{"formula": "monoclinic BiSn₄Ca₂Sb₃", "sg": "No. 6", "case": "at 4 GPa", "xc": "GGA-PBEsol", "longest distance from Bi to its first shell of neighbours [Å]": 3.591, "change in volume [%]": -6.998}
{"formula": "orthorhombic Ag₄Au₃", "sg": "No. 71", "case": "+1.5% uniaxial strain along [100]", "xc": "EAM (force field)", "energy relative to the unstrained cell [meV/atom]": 1.189, "uniaxial stress, positive in tension [GPa]": 1.450}
{"formula": "CaRhCl6", "sg": "R-3", "xc": "LDA", "remark": "doubtful: it includes the strain energy of another functional's geometry", "energy of formation [eV/atom]": -1.49}
{"formula": "rocksalt KBr", "case": "-3% uniaxial strain along [111]", "xc": "PBEsol+D3(BJ)", "mean electronic relative permittivity": 2.624, "long-wavelength refractive index (mean over directions)": 1.620, "birefringence (extraordinary less ordinary index)": -0.003, "experiment": "unstrained KBr (Fm-3m): refractive index = 1.5599 (at 589.3 nm, 293 K); unstrained KBr (NaCl type, Fm-3m): electronic permittivity = 2.33"}
{"formula": "tetragonal ordered Zr₀.₅Ti₀.₅FeIrIn", "sg": "No. 115", "xc": "r²SCAN", "density [g/cm³]": 11.56, "mean distance to the nearest neighbour [Å]": 2.704, "lattice constant a [Å]": 4.440, "lattice constant c [Å]": 6.300, "mean distance from the In site to its 8 nearest neighbours [Å]": 2.723}
{"formula": "C2H4P4", "sg": "Cc", "xc": "rVV10", "volume [Å³/atom]": 16.2}
{"formula": "BaHgZn2", "sg": "R3m", "xc": "OFR2", "calculated band gap [eV]": 0.00}
{"formula": "tetragonal MoV₇", "sg": "No. 139", "xc": "r²SCAN", "volume [Å³/atom]": 13.6}
{"formula": "Fe9Al2Ge", "sg": "P-3m1", "xc": "GGA-PBEsol", "elastic constant C13 [GPa]": 100.1, "elastic constant C33 [GPa]": 376.7, "elastic constant C44 [GPa]": 62.83, "largest spin moment on one atom [μB]": 2.300, "Poisson's ratio (Hill average)": 0.336, "longitudinal speed of sound in a polycrystal [km/s]": 6.195}
{"formula": "Al3PAs2", "sg": "P-3m1", "xc": "r2SCAN+D3(BJ)", "calculated band gap [eV]": 0.00}
{"formula": "tetragonal ordered SrRhGe₀.₅Si₀.₅", "sg": "No. 99", "xc": "GGA-PBEsol", "energy of formation [eV/atom]": -0.76}
{"formula": "monoclinic ordered Hf₀.₅Ti₀.₅Au", "sg": "No. 12", "xc": "HISS", "net moment [μB/atom]": 0.41}
{"formula": "trigonal ScYCs₂Se₄", "sg": "No. 164", "case": "+3.6% biaxial strain in the (11-20) plane, other dimensions held", "xc": "PET-MAD-S 1.6 (machine-learned potential)", "energy relative to the unstrained cell [meV/atom]": 22.50, "mean in-plane stress, positive in tension [GPa]": 2.933}
{"formula": "monoclinic ordered Ga₀.₂Al₀.₈P₀.₄Sb₀.₅As₀.₁", "sg": "No. 5", "case": "+2% biaxial strain in the (001) plane", "xc": "HSE", "calculated band gap [eV]": 1.28}
{"formula": "tetragonal ordered Ba₀.₅Sr₀.₅Se₀.₇₅Te₀.₂₅", "sg": "No. 139", "case": "at 4 GPa", "xc": "PET-MAD-S 1.6+D3(BJ) (machine-learned potential)", "volume [Å³/atom]": 32.2}
{"formula": "YFe2Sn2", "sg": "I4/mmm", "case": "on the lattice of YPd2Sn2", "xc": "LDA", "density of states within about 0.2 eV of the Fermi level [states/eV per atom]": 1.397, "spin polarisation near the Fermi level [%]": -64.03, "largest spin moment on one atom [μB]": 2.322}
{"formula": "hexagonal TiZrGe", "sg": "No. 189", "case": "at 15 GPa", "xc": "LDA", "density of states within about 0.2 eV of the Fermi level [states/eV per atom]": 0.677}
{"formula": "tetragonal Pd₃MnHf₄", "sg": "No. 123", "case": "on the lattice of Ti4MnPd3", "xc": "PET-OMat-S (machine-learned potential)", "elastic constant C44 [GPa]": 93.27, "Poisson's ratio (Hill average)": 0.386, "longitudinal speed of sound in a polycrystal [km/s]": 4.911, "transverse speed of sound in a polycrystal [km/s]": 2.116, "elastic Debye temperature [K]": 287.8}
{"formula": "Nd2MnReSi2", "sg": "P-4m2", "case": "on the lattice of Nd2MnReGe2", "xc": "GGA-PBEsol", "density of states within about 0.2 eV of the Fermi level [states/eV per atom]": 2.696, "spin polarisation near the Fermi level [%]": 67.21, "largest spin moment on one atom [μB]": 3.080}
{"formula": "orthorhombic PtCoMnNb", "sg": "No. 47", "xc": "GAM", "density of states within about 0.2 eV of the Fermi level [states/eV per atom]": 0.671, "mean Fermi velocity [10⁵ m/s]": 3.407, "spin polarisation near the Fermi level [%]": -83.15, "largest spin moment on one atom [μB]": 2.873}
{"formula": "Ba2HfGeO6", "sg": "P4/mmm", "xc": "MS1", "hole mass (harmonic mean over directions) [m_e]": 1.416, "median energy of the optical transitions [eV]": 9.468}
{"formula": "monoclinic VTi₂ZrC₄", "sg": "No. 12", "case": "-1.2% biaxial strain in the (001) plane", "xc": "LDA", "energy relative to the unstrained cell [meV/atom]": 5.691, "mean in-plane stress, positive in tension [GPa]": -7.643}
{"formula": "tetragonal Ge₂Sn₃ZnO₆", "sg": "No. 99", "xc": "HSE", "calculated smallest direct gap [eV]": 1.669}
{"formula": "hexagonal V₂CTe", "sg": "No. 194", "xc": "LDA", "energy of formation [eV/atom]": -0.34}